Calculated properties

formula  symmetry  case  theory  remark  substitution energy [eV]
Sc$_2$CdO$_4$  R3m  Zn$_{\mathrm{Cd}}$ (4-fold site), substitution level 1/4  RPBE  doubtful: it includes the strain energy of another functional's geometry  -0.6
Ti$_3$Se$_4$Te$_2$  P$\bar{3}$m1  As$_{\mathrm{Te}}$, substitution level 1/8  optB88-vdW  doubtful: it includes the strain energy of another functional's geometry  0.6
antimony selenoiodide (SbSeI)  Pnma  S$_{\mathrm{Se}}$, substitution level 1/8  optB88-vdW  doubtful: it includes the strain energy of another functional's geometry  -0.2
ordered In$_{0.5}$Ga$_{0.5}$Te  R$\bar{3}$m  Cd$_{\mathrm{In}}$, substitution level 1/7  r2SCAN meta-GGA  -  -0.1
CsCl-type SiCo  Pm$\bar{3}$m  Pt$_{\mathrm{Co}}$, substitution level 1/16  GGA-PBE  -  1.1
chalcopyrite magnesium silicon arsenide  I$\bar{4}$2d  Te$_{\mathrm{As}}$, substitution level 1/16  r2SCAN meta-GGA  -  1.3
Li2Cu2SeTe  P4mm  Bi substituting for Te, 1 in 4  WC  doubtful: it includes the strain energy of another functional's geometry  1.2
Sc3InN4  Pmmm  Zn substituting for In, 1 in 4  PET-OMat-S (machine-learned potential)  -  0.5
ScMg$_3$  Pm$\bar{3}$m  Cd$_{\mathrm{Mg}}$, substitution level 1/24  GGA-PBE  doubtful: it includes the strain energy of another functional's geometry  -0.2
Ga2AlP3  P3m1  Fe substituting for Ga (site 1 of 2), 1 in 8  GGA-PBEsol  -  1.9
Sn$_8$Cu$_5$Au$_3$  P2/m  In$_{\mathrm{Sn}}$ (site 3 of 4), substitution level 1/16  GGA-PBEsol  -  0.0
ordered Ge$_{1.5}$Si$_{1.5}$N$_4$  Pm  In$_{\mathrm{Ge}}$ (site 3 of 3), substitution level 1/6  PET-MAD-S 1.6 (machine-learned potential)  -  3.1